formula  space group  functional  single-crystal elastic constant C33 [GPa]  single-crystal elastic constant C44 [GPa]  single-crystal elastic constant C66 [GPa]  expt.
hedenbergite (CaFeSi2O6)  -  revPBE+D3  236  47.8  65.8  -
cubic NaBrO3  P2_13  DFT (PBEsol)  55.9  16.3  16.3  C44 = 15.05 GPa (single crystal)
orthorhombic CuSe3Br  Pmna  AM05  39.3  11.2  2.9  -
cubic perovskite KMnF3  Pm-3m  vdW-DF2  104  23.8  23.8  C44 = 25.6 GPa (perovskite, single crystal, 298 K, Brillouin light scattering)